Computed values

r2SCAN+SOC run on AuBaMg [P4/nmm], (1 0 0) face, 13.4 Å thick finished: work function Φ = 2.76 eV